DFT results

Compound	Symmetry	Case	Functional	Result
Ca₃Cu₂Mn₂As₄	P-3m1, trigonal	-	PBEsol+DMFT	largest lasting moment of a d shell in the paramagnet 3.912 μB; largest instantaneous moment of a d shell 4.010 μB
PdCr₂Te₄	I4₁/amd, tetragonal	substitutional Ni impurity at the Cr site (NiCr), substituted fraction x = 1/8	PBEsol+DMFT	largest lasting moment of a d shell in the paramagnet 3.241 μB; largest instantaneous moment of a d shell 3.479 μB
CrTiZrN₃	I4mm, tetragonal	-	PBEsol+DMFT	largest lasting moment of a d shell in the paramagnet 2.612 μB; largest instantaneous moment of a d shell 2.987 μB
Sc4TiIn5	P4/mmm	(101) surface, 9.3 Å film	PBEsol+DMFT	largest lasting moment of a d shell in the paramagnet 0.464 μB; largest instantaneous moment of a d shell 1.727 μB; mass enhancement of the quasiparticles 1.073
Cr₄NiGaS₈	F-43m, cubic	neutral Ni antisite on the Cr site (NiCr), cell size N_atoms = 28	PBEsol+DMFT	largest lasting moment of a d shell in the paramagnet 2.990 μB; largest instantaneous moment of a d shell 3.242 μB
MnCuGa	P-62m	-	PBEsol+DMFT	largest lasting moment of a d shell in the paramagnet 3.119 μB; largest instantaneous moment of a d shell 3.359 μB
V₂RhC(11-20)	P6₃/mmc, hexagonal	slab thickness = 4.2 Å	PBEsol+DMFT	largest lasting moment of a d shell in the paramagnet 0.207 μB; largest instantaneous moment of a d shell 1.803 μB; mass enhancement of the quasiparticles 1.225
LaScNi₁₀	Pmmm, orthorhombic	-	PBEsol+DMFT	largest lasting moment of a d shell in the paramagnet 0.208 μB; largest instantaneous moment of a d shell 1.033 μB
MnAl	P4/mmm, tetragonal	-	PBEsol+DMFT	largest lasting moment of a d shell in the paramagnet 2.253 μB; largest instantaneous moment of a d shell 2.751 μB
Co₃NiPt₄	P1, triclinic	-	PBEsol+DMFT	largest lasting moment of a d shell in the paramagnet 1.330 μB; largest instantaneous moment of a d shell 1.810 μB; mass enhancement of the quasiparticles 2.614
Hf2ZrTiO8	P-42m	-	PBEsol+DMFT	largest lasting moment of a d shell in the paramagnet 0.000 μB; largest instantaneous moment of a d shell 1.181 μB
BaRuO₄F	C2/m, monoclinic	substitutional Os impurity at the Ru site (OsRu), substituted fraction x = 1/4	PBEsol+DMFT	largest lasting moment of a d shell in the paramagnet 0.919 μB; largest instantaneous moment of a d shell 1.796 μB
ZrW2MoSe3S5	Pm	-	PBEsol+DMFT	largest lasting moment of a d shell in the paramagnet 0.053 μB; largest instantaneous moment of a d shell 1.742 μB; mass enhancement of the quasiparticles 1.006
Na₄MoN₂O₂	P-1, triclinic	substitutional F impurity at the O site (FO) (4-fold site), substituted fraction x = 1/8	PBEsol+DMFT	largest lasting moment of a d shell in the paramagnet 0.752 μB; largest instantaneous moment of a d shell 1.726 μB
Ba₂NiSbO₆	I4/mmm, tetragonal	substitutional Sr impurity at the Ba site (SrBa), substituted fraction x = 1/6	PBEsol+DMFT	largest lasting moment of a d shell in the paramagnet 1.004 μB; largest instantaneous moment of a d shell 1.505 μB
Sc2NiAl4Si2	-	(001) film, about 9 Å thick (on the ordered crystal's own axes)	PBEsol+DMFT	largest lasting moment of a d shell in the paramagnet 0.010 μB; largest instantaneous moment of a d shell 0.937 μB; mass enhancement of the quasiparticles 1.009
Rh₂NiGe(110)	Fm-3m, cubic	slab thickness = 4.2 Å	PBEsol+DMFT	largest lasting moment of a d shell in the paramagnet 0.616 μB; largest instantaneous moment of a d shell 1.209 μB; mass enhancement of the quasiparticles 1.971
Ru₄Co₄Au	I4/mmm, tetragonal	-	PBEsol+DMFT	largest lasting moment of a d shell in the paramagnet 0.429 μB; largest instantaneous moment of a d shell 1.570 μB; mass enhancement of the quasiparticles 1.574
RhF₃	Fd-3m, cubic	-	PBEsol+DMFT	largest lasting moment of a d shell in the paramagnet 0.000 μB; largest instantaneous moment of a d shell 0.821 μB
BaMnCO₃F₂	P6₃/m, hexagonal	substitutional H impurity at the O site (HO), substituted fraction x = 1/18	PBEsol+DMFT	largest lasting moment of a d shell in the paramagnet 4.893 μB; largest instantaneous moment of a d shell 4.903 μB
Sr3VN3	Cmcm	neutral N vacancy (site 1 of 2), 28-atom cell	PBEsol+DMFT	largest lasting moment of a d shell in the paramagnet 1.342 μB; largest instantaneous moment of a d shell 2.064 μB
Rb2CuVS4	Fddd	-	PBEsol+DMFT	largest lasting moment of a d shell in the paramagnet 0.000 μB; largest instantaneous moment of a d shell 1.657 μB
CaNi2O5	Pmmn	(100) surface, 5.4 Å film	PBEsol+DMFT	largest lasting moment of a d shell in the paramagnet 1.074 μB; largest instantaneous moment of a d shell 1.395 μB
TaNiP	Pnma, orthorhombic	-	PBEsol+DMFT	largest lasting moment of a d shell in the paramagnet 0.022 μB; largest instantaneous moment of a d shell 0.983 μB